Calculated properties

Calculations on Sc5BiSe4 (Immm) (+1% biaxial strain in the (001) plane, other dimensions held) with r²SCAN yield a mean distance to the closest neighbouring atom of 2.754 Å, a shortest Bi–X distance (X in the first shell) of 2.828 Å and a maximum first-shell bond length around bismuth of 2.953 Å.

With r²SCAN, we obtain for ordered Ba0.25Sr0.25Ca0.5ZnGe (C2/m, #12) (on the lattice of BaSrCa2Zn4Sn4) a mean distance to the closest neighbouring atom of 2.902 Å and a ⟨dNN⟩ (Ge site, 3-fold coordination) of 2.664 Å.

Calculations on Ru2PtNiAl4 (P4mm, #99) (on the lattice of Ru2CoNiAl4) with r²SCAN yield a mean distance to the closest neighbouring atom of 2.490 Å and a ⟨dNN⟩ (Pt site, 14-fold coordination) of 2.739 Å.

Calculations on InGeP (P3m1) with r²SCAN yield a mean distance to the closest neighbouring atom of 2.611 Å, a unit-cell edge length a of 3.734 Å and a lattice constant c of 5.240 Å.